| crystal | case | functional | Ag-N internuclear distance to the outgoing ligand in the undissociated reactant [Å] | total bond order to the leaving ligand (Wiberg-Mayer analysis) | q_Bader(leaving ligand) in the reactant [e] | unrelaxed electronic dissociation energy [kJ mol⁻¹] |
|---|---|---|---|---|---|---|
| the gas-phase reaction Ag(nacnac) → Ag + nacnac | nacnac: N,N'-dimethyl-2,4-pentanediiminato | PBE0-D3(BJ) | 2.121 | 0.69 | -0.54 | 258 |